ordered SnS0.25Se0.75 in Pmmm by DFT (PBEsol) -> V/N 26 Å³ per atom